First-principles data

r²SCAN+rVV10 predicts that a 2-atom Fe cluster on Si(111), with one H on each top Si atom (lowest form found, including any reaction with the surface) (remark: an atom lies within the surface; the lowest form lies wholly beneath the top layer; it reacts with the surface, and a lower structure may well be missing) has a shortest Fe-Fe distance within the cluster of 2.57 Å, a shortest distance to a surface Si atom of 2.33 Å, a net Hirshfeld spin moment on the cluster of 0.0 μB and an adhesion energy against the free cluster frozen in this shape (positive if bound) of 4.97 eV.